{"formula": "calcium aluminum arsenide Ca₃AlAs₃", "sg": "Pnma, #62", "xc": "DD-RSH-CAM with spin-orbit coupling", "calculated Eg^dir − Eg (DD-RSH-CAM) [eV]": 0.00}
{"formula": "2H-LiS₂Ta", "xc": "DD-RSH-CAM with spin-orbit coupling", "calculated Eg^dir − Eg (DD-RSH-CAM) [eV]": 0.96}
{"formula": "cadmium arsenide CdAs₂", "sg": "I4₁22, #98", "xc": "DD-RSH-CAM with spin-orbit coupling", "calculated Eg^dir − Eg (DD-RSH-CAM) [eV]": 0.51}
{"formula": "Ge₂HgO₅", "sg": "P1̄, #2", "xc": "DD-RSH-CAM with spin-orbit coupling", "calculated Eg^dir − Eg (DD-RSH-CAM) [eV]": 0.36}
{"formula": "lithium tantalum oxide Li₃TaO₄", "sg": "P2/c, #13", "xc": "DD-RSH-CAM with spin-orbit coupling", "calculated Eg^dir − Eg (DD-RSH-CAM) [eV]": 0.10}
{"formula": "Cu₃SSe₂TaTe", "sg": "Cm, #8", "xc": "DD-RSH-CAM with spin-orbit coupling", "calculated Eg^dir − Eg (DD-RSH-CAM) [eV]": 0.71}
{"formula": "La₃S₆Sb", "sg": "P2₁, #4", "xc": "DD-RSH-CAM with spin-orbit coupling", "calculated Eg^dir − Eg (DD-RSH-CAM) [eV]": 0.06}
{"formula": "indium fluoride InF₃", "sg": "Cmcm, #63", "xc": "DD-RSH-CAM with spin-orbit coupling", "calculated Eg^dir − Eg (DD-RSH-CAM) [eV]": 0.00}
{"formula": "BiCdO3", "sg": "R3", "xc": "DD-RSH-CAM with spin-orbit coupling", "calculated Eg^dir − Eg (DD-RSH-CAM) [eV]": 0.65}
{"formula": "yttrium sulfide YS₂", "sg": "P2₁/c, #14", "xc": "DD-RSH-CAM with spin-orbit coupling", "calculated Eg^dir − Eg (DD-RSH-CAM) [eV]": 0.85}
{"formula": "B₂Cd₂O₅", "sg": "P1̄, #2", "xc": "DD-RSH-CAM with spin-orbit coupling", "calculated Eg^dir − Eg (DD-RSH-CAM) [eV]": 0.03}
{"formula": "yttrium hafnium oxide Y₂HfO₅", "sg": "Cmcm, #63", "xc": "DD-RSH-CAM with spin-orbit coupling", "calculated Eg^dir − Eg (DD-RSH-CAM) [eV]": 0.12}
{"formula": "barium hafnium oxide Ba₃Hf₂O₇", "sg": "I4/mmm, #139", "xc": "DD-RSH-CAM with spin-orbit coupling", "calculated Eg^dir − Eg (DD-RSH-CAM) [eV]": 0.11}
{"formula": "C₄O₄Ru", "sg": "Ibam, #72", "xc": "DD-RSH-CAM with spin-orbit coupling", "calculated Eg^dir − Eg (DD-RSH-CAM) [eV]": 0.04}
{"formula": "Sc2MoO6", "sg": "P42/mnm", "xc": "DD-RSH-CAM with spin-orbit coupling", "calculated Eg^dir − Eg (DD-RSH-CAM) [eV]": 0.00}
{"formula": "zinc aluminum sulfide ZnAl₂S₄", "sg": "I4̄, #82", "xc": "DD-RSH-CAM with spin-orbit coupling", "calculated Eg^dir − Eg (DD-RSH-CAM) [eV]": 0.03}
{"formula": "mercury zinc telluride HgZnTe₂", "sg": "P4̄m2, #115", "xc": "DD-RSH-CAM with spin-orbit coupling", "calculated Eg^dir − Eg (DD-RSH-CAM) [eV]": 0.00}
{"formula": "silver zinc indium sulfide AgZn₂InS₄", "sg": "I4̄2m, #121", "xc": "DD-RSH-CAM with spin-orbit coupling", "calculated Eg^dir − Eg (DD-RSH-CAM) [eV]": 0.00}
{"formula": "magnesium titanium oxide Mg₂Ti₃O₈", "sg": "P6₃mc, #186", "xc": "DD-RSH-CAM", "calculated Eg^dir − Eg (DD-RSH-CAM) [eV]": 0.15}
{"formula": "calcium gallium phosphide CaGa₂P₂", "sg": "P6₃/mmc, #194", "xc": "DD-RSH-CAM with spin-orbit coupling", "calculated Eg^dir − Eg (DD-RSH-CAM) [eV]": 0.77}
{"formula": "2H-SiC", "sg": "P63mc", "xc": "DD-RSH-CAM", "calculated Eg^dir − Eg (DD-RSH-CAM) [eV]": 1.85}
{"formula": "CaNb2O6", "sg": "Pbcn", "xc": "DD-RSH-CAM with spin-orbit coupling", "calculated Eg^dir − Eg (DD-RSH-CAM) [eV]": 0.06}
{"formula": "RbAg2SbS4", "sg": "P3221", "xc": "DD-RSH-CAM with spin-orbit coupling", "calculated Eg^dir − Eg (DD-RSH-CAM) [eV]": 0.13}
{"formula": "O₄SiZn₂", "sg": "Pbca, #61", "xc": "DD-RSH-CAM with spin-orbit coupling", "calculated Eg^dir − Eg (DD-RSH-CAM) [eV]": 0.00}
{"formula": "FP₅Sr₈", "sg": "P1, #1", "xc": "DD-RSH-CAM with spin-orbit coupling", "calculated Eg^dir − Eg (DD-RSH-CAM) [eV]": 0.00}
{"formula": "C₂O₄Pb", "sg": "P1̄, #2", "xc": "DD-RSH-CAM with spin-orbit coupling", "calculated Eg^dir − Eg (DD-RSH-CAM) [eV]": 0.02}
{"formula": "Cd4ZnTe5", "sg": "I-4", "xc": "DD-RSH-CAM with spin-orbit coupling", "calculated Eg^dir − Eg (DD-RSH-CAM) [eV]": 0.00}
{"formula": "cesium silver vanadium sulfide Cs₂AgVS₄", "sg": "Fddd, #70", "xc": "DD-RSH-CAM with spin-orbit coupling", "calculated Eg^dir − Eg (DD-RSH-CAM) [eV]": 0.34}
{"formula": "hafnium oxide HfO₂", "sg": "Pbcn, #60", "xc": "DD-RSH-CAM with spin-orbit coupling", "calculated Eg^dir − Eg (DD-RSH-CAM) [eV]": 0.02}
{"formula": "lanthanum bismuth selenide La₃BiSe₆", "sg": "Pnnm, #58", "xc": "DD-RSH-CAM with spin-orbit coupling", "calculated Eg^dir − Eg (DD-RSH-CAM) [eV]": 0.00}
{"formula": "CaMgO₆Si₂ diopside", "xc": "DD-RSH-CAM", "calculated Eg^dir − Eg (DD-RSH-CAM) [eV]": 0.00}
{"formula": "InGa2AlO6", "sg": "Pna21", "xc": "DD-RSH-CAM with spin-orbit coupling", "calculated Eg^dir − Eg (DD-RSH-CAM) [eV]": 0.00}